We ran r2SCAN meta-GGA on orthorhombic Zn3Cu2Ir3 (#71) and found that its density of states within about 0.2 eV of the Fermi level is 0.561 states/eV per atom.
We ran PET-OMAD-S (machine-learned potential) on tetragonal ZnPb4S5 (#79) and found that its volume is 24.0 Å³/atom.
We ran DFT-LDA on tetragonal SiGa (#119) and found that its volume is 16.3 Å³/atom.
We ran EAM (force field) on trigonal Pd2Co9Fe (#156) (in the FeCo9Ni2 lattice) and found that its bulk modulus is 238 GPa.
We ran r2SCAN meta-GGA on Au3Cu4Si (P4/mmm) and found that its volume is 14.1 Å³/atom.
We ran HSEsol on monoclinic PdAu5Ag4 (#10) and found that its volume is 16.6 Å³/atom.
We ran GGA-PBEsol on LaNiAl (C2/m) (remark: without LO-TO splitting) and found that its highest zone-center phonon is 316 cm-1.
We ran HSEsol on trigonal ScBN2 (#156) and found that its calculated smallest direct gap is 3.119 eV and its hole mass (harmonic mean over directions) is 1.044 m_e.
When tetragonal TaCrF6 (#139) is calculated with mTASK, the magnetic moment is 0.62 μB/atom.
We ran sX-LDA on fcc Kr (Fm-3m) (remark: doubtful) and found that its hole mass (harmonic mean over directions) is 2.209 m_e.
When orthorhombic Ni2Co4WMo (#65) is calculated with r²SCAN+rVV10, the calculated band gap is 0.00 eV.
When rhombohedral CoIrV2 (#166) is calculated with HSE12s (remark: not the ground state), the calculated band gap is 0.00 eV.
When monoclinic CdCu2SiTe4 (#5) is calculated with HSE06 hybrid DFT, the median energy of the optical transitions is 4.707 eV and the energy relative to the I-42m order is 16.32 meV/atom.
When LiAg3HfTe4 (P-43m) is calculated with GGA-PBEsol, the hole mass (harmonic mean over directions) is 0.421 m_e, the shear modulus (Hill average) is 11.74 GPa, the Young's modulus (Hill average) is 31.52 GPa, the elastic constant C11 is 52.14 GPa and the elastic constant C12 is 24.06 GPa.
When cubic SiCl4 (#217) is calculated with MN15-L, the electron effective mass is 0.67 m_e.
When C28H16S2 (P21/c) (at 4.5 GPa) is calculated with r²SCAN+D3(BJ), the lowest optical phonon at the zone centre (negative if imaginary) is 34.25 cm⁻¹.